Q: What does rVV10 give for a 2D sheet of rhombohedral BiSbSe2Te (R3m) (1-layer-thick film)?
A: The directionally averaged hole effective mass (harmonic mean) is 0.507 mₑ.

Task: estimate the PBEsol result for tetragonal RhRu (P4/mmm).
Answer: calculated band gap E_g 0.0 eV

Q: What does PBEsol give for a neutral In_Sc center (site 2 of 2) in tetragonal ordered Sc0.75In0.25N (I4/mmm) (32 atoms per supercell)?
A: The average displacement of first-nearest-neighbor atoms away from the defect site is 0.050 Å and the displacement d_max of the most displaced host atom is 0.081 Å.

Q: What does PBE give for a (10-10)-oriented wurtzite ZnO surface (P63mc) (thickness t = 5.6 Å)?
A: The γ_surf is 1.0 J/m².

Task: estimate the HSE06 result for tetragonal InTlSe2 (I4/mcm).
Answer: calculated minimum direct band gap 0.829 eV
In experiments on it, the smallest direct gap is 1.36 eV (TlSe type, single crystal, forbidden direct transition fit, optical absorption).

Task: estimate the PBE+D3(BJ) result for a sheet of MoTe2 (P21/m) (2 layers).
Answer: cleavage energy E_cl 0.6 J/m²

Q: What does PBE+D3(BJ) give for a 2D sheet of monoclinic Sn2NbSe6 (C2/m) (1-layer-thick film)?
A: The formation energy from the elements is -0.4 eV per atom.

Task: estimate the PBE+D3(BJ) result for In2GaPSb2 (Imm2).
Answer: calculated band gap E_g 0.0 eV